| crystal | symmetry | system | method | remark | result |
|---|---|---|---|---|---|
| AlHf2Mn8Nb | P3m1, No. 156 | neutral antisite Al on the Hf sublattice (next to 3 Al, 12 Mn and 1 Nb), 36-atom simulation cell | PBEsol | - | density of states within about 0.4 eV of the Fermi level 1.203 states/eV per atom; spin polarisation near the Fermi level 3.48 %; net spin moment of the cell 3.044 μB; largest spin moment on one atom 0.701 μB |
| Rh3Zn | I4/mmm | neutral O interstitial, 32-atom cell, Zn-rich | r2SCAN | - | defect formation energy 1.35 eV |
| Mg2Zn3S2Te3 | R3m | - | HSE06 | - | energy of formation -0.87 eV/atom |
| Pt2YZn | P4/mmm, No. 123 | neutral antisite Zn on the Y sublattice, 32-atom simulation cell | OFR2 | - | density of states within about 0.4 eV of the Fermi level 0.273 states/eV per atom |
| Al2C4W3Zr3 | P-3m1, No. 164 | Hf dopant on a Zr site (6-fold site), 1-in-12 replacement | r2SCAN | - | lattice constant a 3.137 Å; lattice constant c 19.31 Å; mean distance from the doped site to its 6 nearest neighbours 2.293 Å; change in volume per atom -0.183 % |
| Mg2Au3Ag3Hg | Cm | - | PBEsol | - | volume 17.3 Å³/atom |
| In3P2Sb | Cmc2_1, No. 36 | - | LDA | doubtful: it includes the strain energy of another functional's geometry | energy of formation -0.14 eV/atom |
| δ′-NNb | - | - | PBEsol+DMFT | - | largest lasting moment of a d shell in the paramagnet 0.010 μB; largest instantaneous moment of a d shell 1.565 μB; mass enhancement of the quasiparticles 1.073 |
| In3Mg2S8Ti | R-3m, No. 166 | Bi dopant on a Mg site, 1-in-4 replacement | WC | - | density of states within about 0.4 eV of the Fermi level 0.308 states/eV per atom; spin polarisation near the Fermi level 50.77 %; net spin moment of the cell 2.403 μB; largest spin moment on one atom 0.891 μB |
| CaGa2O7P2 | R32, No. 155 | - | MACE-MPA-0 (machine-learned potential) | - | volume 15.4 Å³/atom |
| B2C2Y | P4/mbm, No. 127 | - | r2SCAN | - | density of states within about 0.4 eV of the Fermi level 0.167 states/eV per atom |
| BeZnCuGaS4 | I-4 | - | PET-MAD-S 1.6+D3(BJ) (machine-learned potential) | - | shear modulus (Hill average) 40.54 GPa; Young's modulus (Hill average) 105.1 GPa; highest zone-centre vibration of the computed cell 543.3 cm⁻¹; energy of mixing from Be2CuGaS4 and Zn2CuGaS4 in the I-42m structure -7.871 meV/atom; Poisson's ratio (Hill average) 0.296; longitudinal speed of sound in a polycrystal 5.901 km/s |